First-principles data

- monoclinic BaSrHfSe4 [Pm, no. 6]: DFT-r2SCAN average volume per atom 32.5 Å³ per atom
- tetragonal ordered BeS0.5Se0.5 [P-4m2, no. 115], arsenic at the sulfur position, 6.25% As doping: PBEsol+D4 net magnetic moment of the simulation cell (spin only) 0.902 Bohr magnetons, largest on-site spin moment 0.203 Bohr magnetons
- orthorhombic Nb2CN [Imm2, no. 44]: DFT-r2SCAN polycrystalline transverse sound velocity 4.740 km s⁻¹, elastic-constant Debye temperature T_D 701.2 K
- hexagonal PtAu15 [P-6m2, no. 187]: r²SCAN-L (remark: doubtful: it includes the strain energy of another functional's geometry) formation energy from the elements 0.02 eV/atom
- orthorhombic WPd4Au [Pmmm, no. 47], (110) facet, thickness t = 4.5 Å: DFT-r2SCAN specific surface energy 1.55 J/m²
- Ta3NbV2C6 [P3m1], neutral C vacancy (site 6 of 6), 48-atom cell, from the pure elements: rev-vdW-DF2 (remark: doubtful: it includes the strain energy of another functional's geometry) E_form 0.10 eV
- tetragonal Ti3InAl2 [P4/mmm, no. 123], vanadium at the titanium position (next to 8 Al and 4 Ti), 1 out of 12: PET-OMAD-S (machine-learned potential) substitution energy E_sub 0.60 eV
- Pt2Pd4In [C2/m], (110) surface, 10.7 Å film: r²SCAN+SOC vacuum work function 4.79 eV